Simulation summary

1. thallium lead selenide (TlPb3Se4) [Cmmm], (010) surface plane: RPBE (remark: relaxed again to a volume 9% larger than its try's) DFT-RPBE adsorption energy E_ads of O 1.77 eV
2. gadolinium nickel germanide (GdNi2Ge2) [I4/mmm], (103) surface plane: RPBE DFT-RPBE adsorption energy E_ads of O -0.846 eV
3. W8Cr [I4/mmm], (110) surface: RPBE DFT-RPBE adsorption energy E_ads of O -1.80 eV, DFT-RPBE adsorption energy E_ads of C 0.14 eV, RPBE adsorption energy of C relative to that of O 1.94 eV
4. Fe-Co compound Fe7Co [Im-3m], (110) surface plane: RPBE DFT-RPBE adsorption energy E_ads of O -0.667 eV